* ordered Hf0.5Zr0.5O2 (Pc), hafnium-site scandium (Sc_Hf), polar orthorhombic phase, Hf and Zr in alternate (001) planes, charge +1, spin 1, about C1 symmetry, nucleus: O with 2 Zr at 2.03 to 2.26 Å and 1 Hf at 2.12 Å, 2.57 Å from the atom with the most spin: r2SCAN on HSE06 geometries (remark: a lower, rearranged state exists) oxygen-17 quadrupole coupling constant (QCC) 2.01 MHz, atomic spin population (Voronoi partitioning) 0.118 electrons
* antipolar orthorhombic (Pbca) ZrO2 doped with 3.12 cat.% Be, charge-compensated by oxygen vacancies on 1.56% of the O sites, in-plane cell vectors of the polar phase's (001) plane scaled by +2% biaxial strain, own orientation of lowest energy, one special quasi-random Zr31BeO63 cell: HSE06 on r2SCAN+rVV10 geometries (remark: not checked against measurements) highest occupied electronic level measured from that of the polar Pca2_1 film, with energies lined up at the anions -0.12 eV, conduction band edge relative to that of the polar Pca21 film, with levels aligned at the anions -0.01 eV
* monoclinic ZrO2, tantalum–nitrogen complex (Ta_Zr–N_O), charge -1, spin 1/2, on the O site with 4 Zr at a mean 2.21 Å, about C1 symmetry, nucleus: Zr with 6 O at 2.08 to 2.29 Å and 1 N at 2.12 Å, 3.93 Å from the atom with the most spin: PBEsol on HSE06 geometries (remark: not checked against measurements; the sign means little, as η is near 1) ⁹¹Zr quadrupole coupling constant CQ 29.6 MHz
* Si(100)-(2×1):Cl with one Cl per dimer Si atom, one impact of a neutral 50 eV Ar atom, incident at 55° from the normal, on a line that passes 0.91 Å from Cl 1.9 Å above the top and 1.65 Å from Si 1.2 Å below the top, slab at 0 K: r2SCAN molecular dynamics (remark: one trajectory, not a mean) kinetic energy of the remaining atoms at the end of the simulation (602 fs) 8.20 eV, final ΔE_pot (t = 602 fs) 15.72 eV, dissipated energy E_diss from damping that mimics the surrounding solid (end of run, 602 fs) 16.93 eV
* the reaction CoCp(CO)2* → CoCp(CO)* + CO* on Co/Si-terminated CoSi(100) precovered with 14.1 Si per nm², 1.56 nm² cell: optB88-vdW//rev-vdW-DF2 (remark: the same calculation in rev-vdW-DF2 missed its lab check on clean surfaces' barriers; the surface itself rearranges; only an estimate, as no saddle converged) Ea from the adsorbed reactant 0.09 eV, transition-state energy referenced to the vapor-phase reactant -1.32 eV, change in transition-state energy from the clean surface, with both energies relative to the gas 0.60 eV
* non-crystalline In-Zn oxide of metal composition In:Zn = 1:5, Zn atom (bonded to 4 O at 1.92 to 2.07 Å), pristine structure from quench run 4: LAK on r2SCAN geometries (remark: such values missed their lab check; a learned potential made the glass) nuclear quadrupole coupling constant C_Q of ⁶⁷Zn 16.6 MHz
* amorphous In-Zn oxide (In:Zn = 5:1), O atom (bonded to 4 In at 2.10 to 2.18 Å), defect-free, quenched sample 5: r2SCAN with semicore states (remark: such values missed their lab check; a learned potential made the glass) ¹⁷O quadrupole coupling constant (C_Q) -2.18 MHz
* aqueous conversion of [Bi(C6H4O7)(H2O)3]⁻ (pentagonal pyramidal, singlet, ligand bound by 1 alcohol O and 2 carboxyl O) to [Bi(C6H4O7)(H2O)3]⁻ (octahedral, singlet, ligand bound by 1 alcohol O and 2 carboxyl O), ligand, in any protonation state: citrate: ωB97M-V/SMD//B3LYP-D4 with 12 explicit outer waters and a learned potential's vibrations (remark: not checked against measurements; unsure by about 10 kJ/mol) ΔG°(25 °C) 22.0 kJ mol⁻¹
* reaction Ir(C2H4)2(acac)* → Ir(CH3C(O)CC(CH3)O)(C2H4)2* + H* on Ir(211) precovered with 7.7 NH per nm², 1.82 nm² cell, acac: acetylacetonate: optB88-vdW//rev-vdW-DF2 (remark: the same calculation in rev-vdW-DF2 missed its lab check on clean surfaces' barriers; the barrier may be far too high, as the path may not begin at the reactant's lowest pose; it binds differently on the clean surface) change in transition-state energy from the clean surface, with both energies relative to the gas 2.69 eV
* vapor-phase protonolysis (C5H5)Ru(CO)2Et + PH3 → Ru(C2H5)(PH2)(CO)2 + CpH: transition-state theory with Eckart tunneling on PBE0-D3(BJ)//ωB97X-D3(BJ) (remark: the same calculation in ωB97M-V missed its lab check on rates) log10(k∞/cm³ molecule⁻¹ s⁻¹) at 100 °C -30.2, log10(k∞/cm³ molecule⁻¹ s⁻¹) at 200 °C -26.6, log10(k∞/cm³ molecule⁻¹ s⁻¹) at 300 °C -24.3, log10(k∞/cm³ molecule⁻¹ s⁻¹) at 400 °C -22.7
* rhombohedral perovskite LaAlO3, hydrogen–magnesium complex (H_i–Mg_Al), charge 0, atom: O with 1 Al at 1.84 Å, 1 Mg at 2.00 Å and 4 La at 2.54 to 2.87 Å, 2.0 Å from the defect: r2SCAN ΔSCF (remark: such values missed their lab check) O 1s BE shift vs. pristine crystal -0.40 eV, O 1s initial-state CLS vs. defect-free bulk -0.37 eV, ΔEB(O 1s) due to final-state effects (vs. the pristine host) -0.03 eV
* Ni2Si (Pnma), cobalt interstitial defect (Co_i): PBEsol on r2SCAN geometries (remark: not checked against measurements; it pushes an atom of Ni off its site) solution energy of Co relative to bulk Co 3.40 eV
* single Si atom on free-standing single-layer 1H-WS2 with a monovacancy in the upper S plane, site reached from the underside: r2SCAN+rVV10 height above the sheet's mid-plane -2.83 Å, Bader charge q on the Si atom 1.26 e, μ_Si (PAW sphere) 0.00 Bohr magnetons, shortest distance between the guest Si and the S atoms of the sheet 2.29 Å, shortest distance between the guest Si and the W atoms of the sheet 2.83 Å, displacement of the most displaced sheet atom 0.17 Å
* gas-phase abstraction WH2Cp2 + CF3 → WHCp2 + CHF3: PW6B95-D3(BJ)//ωB97X-D3(BJ) (remark: the same calculation in ωB97M-V missed its lab check on activation energies; strong spin-orbit coupling is left out) activation enthalpy at 298 K relative to the separated reactants on the doublet surface -13.8 kJ mol⁻¹
* α-cristobalite SiO2(101) surface with 4.9 single silanol groups per nm², band of the antisymmetric deformation of CH3 bonded to In (4 modes per cell) at the reacting site after the step O-SiMe3* + InMe3 → O-InMe2* + SiMe4 (earlier: SiMe3(NMe2) binds at O-H and loses NMe2 as HNMe2), computational cell 1.6 nm² in area: DFT-PBEsol (remark: not checked against measurements; another conformer than in r2SCAN+rVV10; the product may have lower forms; rough, from few k-points) IR band intensity per simulation cell (sum over both field directions parallel to the surface) 1.5 km/mol
* non-crystalline Ga-Zn oxide of metal composition Ga:Zn = 2:1, O atom (neighbours Ga at 1.90 Å (which has 4 O), Ga at 1.90 Å (4 O), Ga at 2.01 Å (5 O), Zn at 2.22 Å (5 O); 2.72 Å from the defect) at an O vacancy (charge +2; the missing O was bonded to 2 Ga and 1 Zn; nearest metals Zn at 2.4 Å, Ga at 2.5 Å, Ga at 2.8 Å, Ga at 2.9 Å and Zn at 3.3 Å): DFT-r2SCAN (remark: not checked against measurements; a learned potential made the glass; without the cell's charged background, about 0.2 eV higher per unit of positive charge; with the core hole its sign may differ) initial-state O 1s core-level shift (CLS) from the mean O binding energy in the defect-free film 0.66 eV, initial-state ΔBE(O 1s) vs. the same atom without the defect 0.42 eV